[HSE] Na2TaNbO4 [P-6m2]: calculated least direct gap = 2.22 eV